DFT results

Calculations on a surface O atom (bonded to 2 Sn, and to Zn of the adsorbate; 0.7 Å below the adsorbate-free surface's top heavy atom) beside the adsorbed product of the step O-ZnEt* + H2O → O-Zn(OH)* + C2H6 (earlier: ZnEt2 binds at O-H and loses Et as C2H6) on hydroxylated rutile SnO2(110) (OH_t 4.7 nm⁻², OH_br 4.7 nm⁻²) (coverage 0.78 per nm²) with r2SCAN ΔSCF on r2SCAN+rVV10 geometries (remark: its lab check passed, but had no case like this; the product may have lower forms) yield an O 1s binding energy (referenced to the vacuum level of the adsorbate-free surface, calibrated to one measured line) of 536.14 eV, an O 1s binding energy shift relative to the substrate peak of 0.14 eV, an O 1s core-level shift excluding final-state screening, relative to the same line of the substrate of 0.00 eV and a screening component of the substrate-referenced oxygen 1s binding-energy shift of 0.14 eV.